DFT results

Formula  Symmetry  System  Method  Remark  Result
monoclinic ZnSiO₃  C2/m  uniaxial strain ε = +2% along [010]  PBE0@PBE  -  calculated minimum direct energy gap 5.362 eV
WMoO6  Cmm2  +1% uniaxial strain along [100]  PBE  doubtful  electron effective mass 0.45 m₀
Tl2Ga2SSe3  P3m1  -  PBE+D3(BJ)  -  E_f -0.3 eV per atom
trigonal TiNbAlC  P-3m1  P-3m1 configuration, 0% heteroatomic pairs  PBEsol  -  electronic DOS in a window of about ±0.4 eV centered on the Fermi energy 0.344 states/eV per atom
CoTe2  Pa-3  -  LAK  -  electronic DOS in a window of about ±0.4 eV centered on the Fermi energy 0.657 states/eV per atom
K2ClBr  R-3m  -1.6% biaxial strain in the (0001) plane  PBE  -  unit-cell parameter a 4.546 angstrom; c-axis lattice parameter 23.03 angstrom; mass density 2.340 g/cm3; avg. NN distance r_NN 3.226 angstrom; minimum first-shell coordination distance d_min of Br 3.304 angstrom; d_max from Br to its first coordination shell 3.304 angstrom
monoclinic LaScSi₂O₇  C2  keeping the LaLuSi₂O₇ lattice  revPBE  doubtful  orientationally averaged effective hole mass (harmonic average) 2.175 m₀
Ga3P2As  P3m1  +2.25% uniaxial strain along [0001], other dimensions held  LDA  -  minimum optical phonon frequency ω_min at the Γ point (imaginary modes negative) 64.69 1/cm